First-principles data

1. Sr3V2O3S4 [P63], at 600 K: r2SCAN meta-GGA cutoff frequency for 50% of the phonon heat transport in 100 nm grains 44 cm⁻¹, cutoff frequency for 90% of the phonon heat transport in 100 nm grains 219 cm⁻¹
2. Ba$_{2}$PtZrO$_{6}$ [No. 225]: r2SCAN+SOC S$_{undoped}$(900 K) with DOS scattering -1051 μV/K
3. GaSbS$_{3}$ [No. 62]: r2SCAN+SOC intrinsic S at 900 K -395 μV/K
4. BaB$_{2}$S$_{6}$ [No. 64]: r2SCAN meta-GGA rms displacement of Ba along the a axis at 298 K 0.123 Å, rms displacement u$_{rms}$ of Ba along [010] at T = 298 K 0.106 Å, Ba c-axis RMS displacement at 298 K 0.210 Å, rms displacement of B along the a axis at 298 K 0.095 Å, rms displacement u$_{rms}$ of B along [010] at T = 298 K 0.100 Å, B c-axis RMS displacement at 298 K 0.131 Å